Crystal, Space group, Case, Functional, Optical dielectric constant ε_∞ with the gap opened to match HSE06, Static dielectric constant with the band gap corrected to the HSE06 value
CoVSi, F-43m, carriers: holes, "PBEsol, with the gap widened to HSE06's", 20.2, 35.3
GaInO3, R-3, carriers: electrons, "PBEsol, with the gap widened to HSE06's", 4.2, 13.8
BeZn3HgSe5, P1, carriers: electrons, "PBEsol, with the gap widened to HSE06's", 6.6, 10.5
ordered BeTe0.8S0.2, P2_1, -, "PBEsol, with the gap widened to HSE06's", 6.5, 7.8